With rev-vdW-DF2, we obtain for gaseous Zn2(C9H18NO)2(Et)2 (C9H18NO has SMILES CC1(C)CCCC(C)(C)N1[O-]) (from the crystal with space group P-1, 1 formula unit per primitive cell, an ordered model of a disordered crystal) a dipole moment of 0.00 D, a lowest harmonic wavenumber of 9 cm-1, a mean Zn-O bond length of 1.977 Å and a mean Zn-C bond length of 1.950 Å. Calculations on gaseous WBr4Cl with ωB97X-D3(BJ) yield a dipole moment of 0.70 D. With ωB97M-V without VV10//ωB97X-D3(BJ), we obtain for gaseous Ti(OMe)4(SMe2) (name: (dimethyl sulfide)tetramethoxotitanium) a dipole moment of 1.05 D. Calculations on gaseous Ir(NH2)2Cl3 with ωB97X-D3(BJ) yield a dipole moment of 3.81 D. With ωB97X-D3(BJ), we obtain for gaseous SiH2(NH2)2 a dipole moment of 0.73 D. With ωB97X-D3(BJ), we obtain for gaseous Mo((CH3)3CNH)Cp(CO)2 a dipole moment of 4.03 D. With ωB97M-V without VV10//ωB97X-D3(BJ), we obtain for gaseous LaCp2H (name: bis(cyclopentadienyl)hydridolanthanum) a dipole moment of 3.77 D. With ωB97X-D3(BJ), we obtain for gaseous MoO2(CH3N(CH3)NH)I a dipole moment of 7.03 D. Calculations on gaseous RuH(acac)2I(CO) (acac: acetylacetonate) with ωB97X-D3(BJ) (remark: a species has a lower, rearranged form) yield a dipole moment of 5.39 D. With rev-vdW-DF2, we obtain for gaseous Gd(C5HMe4)3 (C5HMe4 has SMILES Cc1c(C)c(C)[cH-]c1C) (from the crystal with space group R-3, Z = 2 per primitive cell, hypothetical packing taken from the Y analogue) a dipole moment of 0.03 D, a lowest harmonic wavenumber of 40 cm-1 and a mean Gd-C bond length of 2.736 Å. Calculations on gaseous Nb(CH3)2F3 with ωB97X-D3(BJ) yield a dipole moment of 1.62 D. Calculations on gaseous Si(N(CH3)2)3(OCH3) with ωB97X-D3(BJ) yield a dipole moment of 1.09 D. With rev-vdW-DF2, we obtain for gaseous Er2(OtBu)2(C5H5)4 (from the crystal with space group P21/c, 2 formula units per primitive cell) a dipole moment of 0.00 D, a lowest harmonic wavenumber of 39 cm-1, a mean Er-O bond length of 2.255 Å, a mean Er-C bond length of 2.666 Å and a mean bridged Er-Er distance of 3.482 Å. Calculations on gaseous RuO(CH3)Cp(CO) with ωB97X-D3(BJ) yield a dipole moment of 3.59 D. With rev-vdW-DF2, we obtain for gaseous Ta(C5H15N2Si)2(NHtBu)(NtBu) (C5H15N2Si has SMILES CN(C)[N-][Si](C)(C)C) (from the crystal with space group P21/c, 4 formula units per primitive cell, hypothetical packing copied from the Nb analogue, an ordered model of a disordered crystal) a dipole moment of 3.86 D and a mean Ta-N bond length of 2.102 Å. Calculations on gaseous ScCpCl2 with ωB97X-D3(BJ) yield a dipole moment of 3.91 D.